First-principles data

compound & space group & system & functional & remark & site-projected net spin of p character (PAW sphere) [electrons] \\
\hline
alpha-alumina & R3̄c, no. 167 & Sb_Al center, charge +1, spin 1/2, about C3 symmetry, nucleus: O with 3 Al at 1.89 to 2.03 Å and 1 Sb at 2.11 Å, 2.11 Å from the atom with the most spin, mean of 3 alike & HSE06 hybrid DFT & this charge is never the stable one & 0.036 \\
monoclinic hafnium oxide & - & Na_Hf center, charge -2, spin 1/2, about C1 symmetry, nucleus: O with 1 O at 2.15 Å and 4 Hf at 2.19 to 2.31 Å, 2.15 Å from the atom with the most spin & HSE06 hybrid DFT & this charge is never the stable one & 0.233 \\